Sc$_{2}$PaIO$_{8}$ (No. 65) was studied in r2SCAN shifted to the HSE06 gap + SOC, where its absorption threshold for vertical transitions at α = 1 μm⁻¹ equals 3.61 eV, its calculated excess of the optical onset over the energy gap equals 0.62 eV, its absorption threshold for vertical transitions at α = 10 μm⁻¹ equals 3.74 eV, its α$_{dir}$(589 nm) equals 0.00 per μm and its η$_{max}$ of an ideal 0.5 μm thick solar cell (direct transitions only) equals 0.7 %. Bi$_{2}$S$_{6}$O$_{21}$ (No. 2) was studied in r2SCAN shifted to the HSE06 gap + SOC, where its absorption threshold for vertical transitions at α = 1 μm⁻¹ equals 4.94 eV, its calculated excess of the optical onset over the energy gap equals 0.05 eV, its absorption threshold for vertical transitions at α = 10 μm⁻¹ equals 5.09 eV, its α$_{dir}$(589 nm) equals 0.00 per μm and its η$_{max}$ of an ideal 0.5 μm thick solar cell (direct transitions only) equals 0.0 %. Ba2CrH7 (C2/c) was studied in r2SCAN shifted to the HSE06 gap, where its absorption threshold for vertical transitions at α = 1 μm⁻¹ equals 4.25 eV, its calculated excess of the optical onset over the energy gap equals 0.04 eV, its absorption threshold for vertical transitions at α = 10 μm⁻¹ equals 4.64 eV, its α$_{dir}$(589 nm) equals 0.00 per μm and its η$_{max}$ of an ideal 0.5 μm thick solar cell (direct transitions only) equals 0.0 %. Within r2SCAN shifted to the HSE06 gap, Y5O4(TeO3)2Cl3 (C2/m) is found to have an absorption threshold for vertical transitions at α = 1 μm⁻¹ of 4.96 eV, a calculated excess of the optical onset over the energy gap of 0.02 eV, an absorption threshold for vertical transitions at α = 10 μm⁻¹ of 5.47 eV, an α$_{dir}$(589 nm) of 0.00 per μm and a η$_{max}$ of an ideal 0.5 μm thick solar cell (direct transitions only) of 0.0 %. Within r2SCAN+rVV10 shifted to the HSE06 gap, C$_{26}$H$_{32}$N$_{2}$NiO$_{2}$S$_{4}$ (No. 2) is found to have an absorption threshold for vertical transitions at α = 1 μm⁻¹ of 3.33 eV, a calculated excess of the optical onset over the energy gap of 0.01 eV, an absorption threshold for vertical transitions at α = 10 μm⁻¹ of 3.97 eV, an α$_{dir}$(589 nm) of 0.00 per μm and a η$_{max}$ of an ideal 0.5 μm thick solar cell (direct transitions only) of 1.6 %. C$_{6}$H$_{16}$F$_{4}$N$_{2}$Si (No. 4) was studied in r2SCAN+rVV10 shifted to the HSE06 gap, where its absorption threshold for vertical transitions at α = 1 μm⁻¹ equals 8.55 eV, its calculated excess of the optical onset over the energy gap equals 0.30 eV, its absorption threshold for vertical transitions at α = 10 μm⁻¹ equals 8.97 eV, its α$_{dir}$(589 nm) equals 0.00 per μm and its η$_{max}$ of an ideal 0.5 μm thick solar cell (direct transitions only) equals 0.0 %. Within r2SCAN+rVV10 shifted to the HSE06 gap, cesium lithium neptunium sulfide (Cs$_{2}$Li$_{2}$NpS$_{4}$) (No. 12) is found to have an absorption threshold for vertical transitions at α = 1 μm⁻¹ of 2.84 eV, a calculated excess of the optical onset over the energy gap of 0.14 eV, an absorption threshold for vertical transitions at α = 10 μm⁻¹ of 3.64 eV, an α$_{dir}$(589 nm) of 0.00 per μm and a η$_{max}$ of an ideal 0.5 μm thick solar cell (direct transitions only) of 5.0 %. TlLaP$_{2}$S$_{6}$ (No. 14) was studied in r2SCAN+rVV10 shifted to the HSE06 gap, where its absorption threshold for vertical transitions at α = 1 μm⁻¹ equals 3.58 eV, its calculated excess of the optical onset over the energy gap equals 0.09 eV, its absorption threshold for vertical transitions at α = 10 μm⁻¹ equals 3.96 eV, its α$_{dir}$(589 nm) equals 0.00 per μm and its η$_{max}$ of an ideal 0.5 μm thick solar cell (direct transitions only) equals 0.9 %. rubidium copper cadmium fluoride (Rb$_{3}$CuCd$_{2}$F$_{9}$) (No. 12) was studied in r2SCAN shifted to the HSE06 gap, where its absorption threshold for vertical transitions at α = 1 μm⁻¹ equals 4.83 eV, its calculated excess of the optical onset over the energy gap equals 0.79 eV, its absorption threshold for vertical transitions at α = 10 μm⁻¹ equals 6.48 eV, its α$_{dir}$(589 nm) equals 0.00 per μm and its η$_{max}$ of an ideal 0.5 μm thick solar cell (direct transitions only) equals 0.0 %. K$_{2}$MgMo$_{2}$O$_{8}$·2H$_{2}$O (No. 2) was studied in r2SCAN shifted to the HSE06 gap, where its absorption threshold for vertical transitions at α = 1 μm⁻¹ equals 5.95 eV, its calculated excess of the optical onset over the energy gap equals 0.03 eV, its absorption threshold for vertical transitions at α = 10 μm⁻¹ equals 6.08 eV, its α$_{dir}$(589 nm) equals 0.00 per μm and its η$_{max}$ of an ideal 0.5 μm thick solar cell (direct transitions only) equals 0.0 %. C$_{16}$H$_{24}$Cl$_{4}$N$_{2}$Pd (No. 5) was studied in r2SCAN+rVV10 shifted to the HSE06 gap, where its absorption threshold for vertical transitions at α = 1 μm⁻¹ equals 4.54 eV, its calculated excess of the optical onset over the energy gap equals 1.08 eV, its absorption threshold for vertical transitions at α = 10 μm⁻¹ equals 5.00 eV, its α$_{dir}$(589 nm) equals 0.00 per μm and its η$_{max}$ of an ideal 0.5 μm thick solar cell (direct transitions only) equals 0.3 %. Within r2SCAN+rVV10 shifted to the HSE06 gap, gallium iodide (GaI$_{3}$) (No. 14) is found to have an absorption threshold for vertical transitions at α = 1 μm⁻¹ of 3.20 eV, a calculated excess of the optical onset over the energy gap of 0.10 eV, an absorption threshold for vertical transitions at α = 10 μm⁻¹ of 3.52 eV, an α$_{dir}$(589 nm) of 0.00 per μm and a η$_{max}$ of an ideal 0.5 μm thick solar cell (direct transitions only) of 2.8 %. Within r2SCAN+rVV10 shifted to the HSE06 gap, C4H10CuIN2 (C2/m) is found to have an absorption threshold for vertical transitions at α = 1 μm⁻¹ of 4.69 eV, a calculated excess of the optical onset over the energy gap of 0.83 eV, an absorption threshold for vertical transitions at α = 10 μm⁻¹ of 5.15 eV, an α$_{dir}$(589 nm) of 0.00 per μm and a η$_{max}$ of an ideal 0.5 μm thick solar cell (direct transitions only) of 0.0 %. Within r2SCAN shifted to the HSE06 gap, iridium cadmium hydride (Ir$_{2}$Cd$_{3}$H$_{12}$) (No. 1) is found to have an absorption threshold for vertical transitions at α = 1 μm⁻¹ of 4.36 eV, a calculated excess of the optical onset over the energy gap of 0.80 eV, an absorption threshold for vertical transitions at α = 10 μm⁻¹ of 4.84 eV, an α$_{dir}$(589 nm) of 0.00 per μm and a η$_{max}$ of an ideal 0.5 μm thick solar cell (direct transitions only) of 0.0 %. Within r2SCAN+rVV10 shifted to the HSE06 gap, cesium potassium silver chloride (CsK$_{2}$AgCl$_{4}$) (No. 63) is found to have an absorption threshold for vertical transitions at α = 1 μm⁻¹ of 4.85 eV, a calculated excess of the optical onset over the energy gap of 0.04 eV, an absorption threshold for vertical transitions at α = 10 μm⁻¹ of 5.51 eV, an α$_{dir}$(589 nm) of 0.00 per μm and a η$_{max}$ of an ideal 0.5 μm thick solar cell (direct transitions only) of 0.0 %. RbUO$_{3}$Cl (No. 11) was studied in r2SCAN shifted to the HSE06 gap + SOC, where its absorption threshold for vertical transitions at α = 1 μm⁻¹ equals 3.39 eV, its calculated excess of the optical onset over the energy gap equals 0.02 eV, its absorption threshold for vertical transitions at α = 10 μm⁻¹ equals 3.82 eV, its α$_{dir}$(589 nm) equals 0.00 per μm and its η$_{max}$ of an ideal 0.5 μm thick solar cell (direct transitions only) equals 1.5 %. Within r2SCAN shifted to the HSE06 gap, Na2U2SiO8F2 (I41/amd) is found to have an absorption threshold for vertical transitions at α = 1 μm⁻¹ of 4.30 eV, a calculated excess of the optical onset over the energy gap of 0.07 eV, an absorption threshold for vertical transitions at α = 10 μm⁻¹ of 4.40 eV, an α$_{dir}$(589 nm) of 0.00 per μm and a η$_{max}$ of an ideal 0.5 μm thick solar cell (direct transitions only) of 0.0 %. Within r2SCAN shifted to the HSE06 gap, strontium lanthanum tantalum oxide (Sr$_{2}$LaTa$_{3}$O$_{11}$) (No. 71) is found to have an absorption threshold for vertical transitions at α = 1 μm⁻¹ of 5.14 eV, a calculated excess of the optical onset over the energy gap of 0.56 eV, an absorption threshold for vertical transitions at α = 10 μm⁻¹ of 5.49 eV, an α$_{dir}$(589 nm) of 0.00 per μm and a η$_{max}$ of an ideal 0.5 μm thick solar cell (direct transitions only) of 0.0 %. C$_{7}$H$_{3}$Cl$_{2}$NO (No. 2) was studied in r2SCAN+rVV10 shifted to the HSE06 gap, where its absorption threshold for vertical transitions at α = 1 μm⁻¹ equals 4.17 eV, its calculated excess of the optical onset over the energy gap equals 0.13 eV, its absorption threshold for vertical transitions at α = 10 μm⁻¹ equals 4.28 eV, its α$_{dir}$(589 nm) equals 0.00 per μm and its η$_{max}$ of an ideal 0.5 μm thick solar cell (direct transitions only) equals 0.0 %. C4H4Li2O6 (P21/c) was studied in r2SCAN+rVV10 shifted to the HSE06 gap, where its absorption threshold for vertical transitions at α = 1 μm⁻¹ equals 5.98 eV, its calculated excess of the optical onset over the energy gap equals 0.27 eV, its absorption threshold for vertical transitions at α = 10 μm⁻¹ equals 7.16 eV, its α$_{dir}$(589 nm) equals 0.00 per μm and its η$_{max}$ of an ideal 0.5 μm thick solar cell (direct transitions only) equals 0.0 %. Within r2SCAN shifted to the HSE06 gap, cesium strontium copper hydride (Cs$_{2}$SrCu$_{2}$H$_{6}$) (No. 166) is found to have an absorption threshold for vertical transitions at α = 1 μm⁻¹ of 3.01 eV, a calculated excess of the optical onset over the energy gap of 0.04 eV, an absorption threshold for vertical transitions at α = 10 μm⁻¹ of 3.47 eV, an α$_{dir}$(589 nm) of 0.00 per μm and a η$_{max}$ of an ideal 0.5 μm thick solar cell (direct transitions only) of 4.3 %. Within r2SCAN shifted to the HSE06 gap, sodium silver zinc chloride (NaAgZnCl$_{4}$) (No. 74) is found to have an absorption threshold for vertical transitions at α = 1 μm⁻¹ of 4.61 eV, a calculated excess of the optical onset over the energy gap of 0.76 eV, an absorption threshold for vertical transitions at α = 10 μm⁻¹ of 5.29 eV, an α$_{dir}$(589 nm) of 0.00 per μm and a η$_{max}$ of an ideal 0.5 μm thick solar cell (direct transitions only) of 0.0 %. Within r2SCAN+rVV10 shifted to the HSE06 gap, cesium lanthanum actinium sulfide (Cs$_{3}$La$_{2}$AcS$_{6}$) (No. 12) is found to have an absorption threshold for vertical transitions at α = 1 μm⁻¹ of 3.55 eV, a calculated excess of the optical onset over the energy gap of 0.14 eV, an absorption threshold for vertical transitions at α = 10 μm⁻¹ of 3.77 eV, an α$_{dir}$(589 nm) of 0.00 per μm and a η$_{max}$ of an ideal 0.5 μm thick solar cell (direct transitions only) of 1.0 %. Within r2SCAN+rVV10 shifted to the HSE06 gap, C$_{28}$H$_{28}$Br$_{2}$N$_{4}$O$_{10}$Zn (No. 2) is found to have an absorption threshold for vertical transitions at α = 1 μm⁻¹ of 3.95 eV, a calculated excess of the optical onset over the energy gap of 0.51 eV, an absorption threshold for vertical transitions at α = 10 μm⁻¹ of 4.19 eV, an α$_{dir}$(589 nm) of 0.00 per μm and a η$_{max}$ of an ideal 0.5 μm thick solar cell (direct transitions only) of 0.5 %. Within r2SCAN+U shifted to the HSE06 gap, Rb2Co2O3 (Pnma) is found to have an absorption threshold for vertical transitions at α = 1 μm⁻¹ of 3.48 eV, a calculated excess of the optical onset over the energy gap of 0.69 eV, an absorption threshold for vertical transitions at α = 10 μm⁻¹ of 4.11 eV, an α$_{dir}$(589 nm) of 0.00 per μm and a η$_{max}$ of an ideal 0.5 μm thick solar cell (direct transitions only) of 1.8 %. K$_{3}$VO$_{2}$(SO$_{4}$)$_{2}$ (No. 4) was studied in r2SCAN shifted to the HSE06 gap, where its absorption threshold for vertical transitions at α = 1 μm⁻¹ equals 5.26 eV, its calculated excess of the optical onset over the energy gap equals 0.00 eV, its absorption threshold for vertical transitions at α = 10 μm⁻¹ equals 5.41 eV, its α$_{dir}$(589 nm) equals 0.00 per μm and its η$_{max}$ of an ideal 0.5 μm thick solar cell (direct transitions only) equals 0.0 %. Within r2SCAN+U+rVV10 shifted to the HSE06 gap, RbCoIrCl6 (C2) is found to have an absorption threshold for vertical transitions at α = 1 μm⁻¹ of 3.58 eV, a calculated excess of the optical onset over the energy gap of 0.08 eV, an absorption threshold for vertical transitions at α = 10 μm⁻¹ of 4.06 eV, an α$_{dir}$(589 nm) of 0.00 per μm and a η$_{max}$ of an ideal 0.5 μm thick solar cell (direct transitions only) of 0.8 %. Cs$_{2}$NbOCl$_{5}$ (No. 107) was studied in r2SCAN+rVV10 shifted to the HSE06 gap, where its absorption threshold for vertical transitions at α = 1 μm⁻¹ equals 3.68 eV, its calculated excess of the optical onset over the energy gap equals 0.36 eV, its absorption threshold for vertical transitions at α = 10 μm⁻¹ equals 4.21 eV, its α$_{dir}$(589 nm) equals 0.00 per μm and its η$_{max}$ of an ideal 0.5 μm thick solar cell (direct transitions only) equals 0.6 %. C$_{5}$H$_{7}$Cl$_{2}$N$_{5}$ (No. 62) was studied in r2SCAN+rVV10 shifted to the HSE06 gap, where its absorption threshold for vertical transitions at α = 1 μm⁻¹ equals 3.82 eV, its calculated excess of the optical onset over the energy gap equals 0.02 eV, its absorption threshold for vertical transitions at α = 10 μm⁻¹ equals 4.08 eV, its α$_{dir}$(589 nm) equals 0.00 per μm and its η$_{max}$ of an ideal 0.5 μm thick solar cell (direct transitions only) equals 0.2 %. Li3PaO4 (I4/mmm) was studied in r2SCAN shifted to the HSE06 gap + SOC, where its absorption threshold for vertical transitions at α = 1 μm⁻¹ equals 5.35 eV, its calculated excess of the optical onset over the energy gap equals 0.66 eV, its absorption threshold for vertical transitions at α = 10 μm⁻¹ equals 6.18 eV, its α$_{dir}$(589 nm) equals 0.00 per μm and its η$_{max}$ of an ideal 0.5 μm thick solar cell (direct transitions only) equals 0.0 %. C$_{4}$H$_{8}$Cl$_{3}$MoO$_{2}$ (No. 2) was studied in r2SCAN+rVV10 shifted to the HSE06 gap, where its absorption threshold for vertical transitions at α = 1 μm⁻¹ equals 2.88 eV, its calculated excess of the optical onset over the energy gap equals 0.01 eV, its absorption threshold for vertical transitions at α = 10 μm⁻¹ equals 4.40 eV, its α$_{dir}$(589 nm) equals 0.00 per μm and its η$_{max}$ of an ideal 0.5 μm thick solar cell (direct transitions only) equals 3.1 %. C$_{16}$H$_{13}$Br$_{2}$NO (No. 11) was studied in r2SCAN+rVV10 shifted to the HSE06 gap, where its absorption threshold for vertical transitions at α = 1 μm⁻¹ equals 3.02 eV, its calculated excess of the optical onset over the energy gap equals 0.08 eV, its absorption threshold for vertical transitions at α = 10 μm⁻¹ equals 3.17 eV, its α$_{dir}$(589 nm) equals 0.00 per μm and its η$_{max}$ of an ideal 0.5 μm thick solar cell (direct transitions only) equals 4.3 %.